DFT results

compound, method, spacing [Å]
Cu (111) on a Hf-terminated orthorhombic perovskite-type SrHfO₃ (010) substrate, r²SCAN+rVV10, 2.19